Simulation summary

When ZnMg2O3 (space group No. 129) (uniaxial ε_[100] = +3%, ε⊥ = 0) is calculated with PET-OMat-S (machine-learned potential), the energy difference ΔE with respect to the unstrained lattice is 7.654 meV atom⁻¹ and the axial stress under uniaxial loading (tensile positive) is 8.131 GPa.
When Si2CN4 (space group No. 41) ((001) biaxial strain, ε∥ = +1%, ε⊥ = 0) is calculated with GFN1-xTB (tight binding), the energy difference ΔE with respect to the unstrained lattice is 3.418 meV atom⁻¹ and the average of the two in-plane principal stresses (tension taken as positive) is 3.761 GPa.
We ran PET-MAD-S 1.6+D3(BJ) (machine-learned potential) on TeAsCl (space group No. 186) (uniaxial strain ∥ [1-100]: -1.2%) and found that its energy difference ΔE with respect to the unstrained lattice is 0.694 meV atom⁻¹ and its axial stress under uniaxial loading (tensile positive) is -0.679 GPa.
When Ca3N2 (space group No. 164) ((10-10)-plane biaxial strain: +2.4%) is calculated with r²SCAN+D3(BJ)-ATM, the energy difference ΔE with respect to the unstrained lattice is 3.610 meV atom⁻¹ and the average of the two in-plane principal stresses (tension taken as positive) is 1.454 GPa.
We ran r2SCAN meta-GGA on akimotoite (MgSiO3) (applied [11-20]–[0001] shear of +4.5%) and found that its energy difference ΔE with respect to the unstrained lattice is 6.095 meV atom⁻¹ and its shear stress is 4.950 GPa.
When Sc2S3 (space group No. 12) (uniaxial ε_[010] = -2.25%, ε⊥ = 0) is calculated with WC, the energy difference ΔE with respect to the unstrained lattice is 5.084 meV atom⁻¹ and the axial stress under uniaxial loading (tensile positive) is -3.245 GPa.
When zircon-type VLuO4 (space group No. 141) ((001)-plane biaxial strain: +2.4%) is calculated with DFT (PBEsol), the energy difference ΔE with respect to the unstrained lattice is 11.19 meV atom⁻¹ and the average of the two in-plane principal stresses (tension taken as positive) is 5.584 GPa.
When CrTi2 (space group No. 63) ((001)-plane biaxial strain: -0.5%) is calculated with SevenNet-l3i5 (machine-learned potential), the energy difference ΔE with respect to the unstrained lattice is 0.392 meV atom⁻¹ and the average of the two in-plane principal stresses (tension taken as positive) is -0.862 GPa.
When RbBrF2 (space group No. 194) (applied [0001]–[1-100] shear of +0.75%) is calculated with DFT (PBEsol), the energy difference ΔE with respect to the unstrained lattice is -0.004 meV atom⁻¹ and the shear stress is -0.008 GPa.
When coloradoite (HgTe) ((001) biaxial strain, ε∥ = +2.4%, ε⊥ = 0) is calculated with WC, the energy difference ΔE with respect to the unstrained lattice is 11.14 meV atom⁻¹ and the average of the two in-plane principal stresses (tension taken as positive) is 2.093 GPa.
When ZnSe (space group No. 156) ((0001) biaxial strain, ε∥ = +3%, ε⊥ = 0) is calculated with vdW-DF-cx, the energy difference ΔE with respect to the unstrained lattice is 16.92 meV atom⁻¹ and the average of the two in-plane principal stresses (tension taken as positive) is 3.629 GPa.
We ran PET-MAD-S 1.6 (machine-learned potential) on half-Heusler CoTiSb (space group No. 216) ((001)-plane biaxial strain: +0.75%) and found that its energy difference ΔE with respect to the unstrained lattice is 1.704 meV atom⁻¹ and its average of the two in-plane principal stresses (tension taken as positive) is 2.221 GPa.
We ran r²SCAN+D3(BJ) on Bi3S3O2 (space group No. 139) (uniaxial ε_[100] = +3%, ε⊥ = 0) and found that its energy difference ΔE with respect to the unstrained lattice is 8.292 meV atom⁻¹ and its axial stress under uniaxial loading (tensile positive) is 4.194 GPa.
We ran MACE-MPA-0+D3(BJ) (machine-learned potential) on cubic CaSiO3 perovskite (uniaxial ε_[001] = +2%, ε⊥ = 0) and found that its energy difference ΔE with respect to the unstrained lattice is 4.258 meV atom⁻¹ and its axial stress under uniaxial loading (tensile positive) is 7.065 GPa.
When HgCdMg2Te4 (space group No. 156) ((0001) biaxial strain, ε∥ = +2%, ε⊥ = 0) is calculated with SevenNet-l3i5+D3(BJ) (machine-learned potential), the energy difference ΔE with respect to the unstrained lattice is 6.674 meV atom⁻¹ and the average of the two in-plane principal stresses (tension taken as positive) is 1.500 GPa.
We ran AM05 on rhombohedral perovskite NbKO3 ((11-20) biaxial strain, ε∥ = +2%, ε⊥ = 0) and found that its energy difference ΔE with respect to the unstrained lattice is 7.248 meV atom⁻¹ and its average of the two in-plane principal stresses (tension taken as positive) is 4.602 GPa.
When KTaO3 (space group Pm-3m) (-1.5% biaxial strain in the (110) plane) is calculated with PET-MAD-S 1.6 (machine-learned potential), the energy difference ΔE with respect to the unstrained lattice is 6.833 meV atom⁻¹ and the average of the two in-plane principal stresses (tension taken as positive) is -5.877 GPa.
We ran rev-vdW-DF2 on BN (space group No. 187) (uniaxial ε_[1-100] = -4.5%, ε⊥ = 0) and found that its energy difference ΔE with respect to the unstrained lattice is 53.50 meV atom⁻¹ and its axial stress under uniaxial loading (tensile positive) is -44.21 GPa.
We ran PET-OMAD-S (machine-learned potential) on Cs3K2AuSb2 (space group R-3m) (+2.4% biaxial strain in the (0001) plane) and found that its energy difference ΔE with respect to the unstrained lattice is 5.293 meV atom⁻¹ and its average of the two in-plane principal stresses (tension taken as positive) is 0.852 GPa.
We ran r2SCAN meta-GGA on ordered In0.25Ga0.75N (space group No. 115) (uniaxial strain ∥ [100]: +0.75%) and found that its energy difference ΔE with respect to the unstrained lattice is 0.519 meV atom⁻¹ and its axial stress under uniaxial loading (tensile positive) is 1.866 GPa.
When hcp Ru (space group P63/mmc) (+3% uniaxial strain along [0001]) is calculated with N12 (remark: doubtful), the energy difference ΔE with respect to the unstrained lattice is 19.81 meV atom⁻¹.
We ran DFT (PBEsol) on PdLa2Mg2 (space group No. 139) ((001) biaxial strain, ε∥ = +3%, ε⊥ = 0) and found that its energy difference ΔE with respect to the unstrained lattice is 13.38 meV atom⁻¹ and its average of the two in-plane principal stresses (tension taken as positive) is 2.589 GPa.
We ran PET-OMAD-S (machine-learned potential) on LiSnAs (space group R-3m) (-1% biaxial strain in the (10-10) plane) and found that its energy difference ΔE with respect to the unstrained lattice is 0.960 meV atom⁻¹ and its average of the two in-plane principal stresses (tension taken as positive) is -0.694 GPa.
We ran GFN1-xTB (tight binding) on Al3PAs2 (space group P63mc) (-3% uniaxial strain along [1-100], other dimensions held) and found that its energy difference ΔE with respect to the unstrained lattice is 7.110 meV atom⁻¹ and its axial stress under uniaxial loading (tensile positive) is -3.588 GPa.
When AuAgCs2Te2 (space group No. 187) (uniaxial strain ∥ [0001]: +0.5%) is calculated with r2SCAN meta-GGA, the energy difference ΔE with respect to the unstrained lattice is 0.089 meV atom⁻¹ and the axial stress under uniaxial loading (tensile positive) is 0.154 GPa.
When MgZnS2 (space group R3m) (-3% biaxial strain in the (0001) plane) is calculated with AM05, the energy difference ΔE with respect to the unstrained lattice is 15.69 meV atom⁻¹ and the average of the two in-plane principal stresses (tension taken as positive) is -4.007 GPa.
We ran PET-MAD-S 1.6 (machine-learned potential) on Al2PAs (space group P-4m2) (+2.4% uniaxial strain along [001], other dimensions held) and found that its energy difference ΔE with respect to the unstrained lattice is 4.434 meV atom⁻¹ and its axial stress under uniaxial loading (tensile positive) is 2.668 GPa.
When Cu8Ag (space group No. 139) ((001)-plane biaxial strain: +1.6%) is calculated with BEEF-vdW (remark: doubtful), the energy difference ΔE with respect to the unstrained lattice is 1.796 meV atom⁻¹.
When ordered Hf0.5Ti0.5S2 (space group No. 164) ((0001)-plane biaxial strain: +2.4%) is calculated with rev-vdW-DF2, the energy difference ΔE with respect to the unstrained lattice is 11.53 meV atom⁻¹ and the average of the two in-plane principal stresses (tension taken as positive) is 3.642 GPa.
When NbRu2Al (space group Fm-3m) (+0.5% biaxial strain in the (001) plane) is calculated with PET-OMat-S (machine-learned potential), the energy difference ΔE with respect to the unstrained lattice is 0.919 meV atom⁻¹ and the average of the two in-plane principal stresses (tension taken as positive) is 2.011 GPa.
When MgHgSe2 (space group I-42d) (+2% uniaxial strain along [001]) is calculated with DFT (PBEsol), the energy difference ΔE with respect to the unstrained lattice is 0.859 meV atom⁻¹ and the axial stress under uniaxial loading (tensile positive) is 0.518 GPa.
When CrVO4-type VInO4 (uniaxial strain ∥ [100]: -0.8%) is calculated with PET-OMat-S+D3(BJ) (machine-learned potential), the energy difference ΔE with respect to the unstrained lattice is 0.403 meV atom⁻¹ and the axial stress under uniaxial loading (tensile positive) is -1.112 GPa.